Computed values

ArCsZnCl3 (space group P2_1) by r²SCAN => ρ_calc 3.02 g cm⁻³, energy relative to competing phases 4 meV per atom, cohesive energy 2.50 eV per atom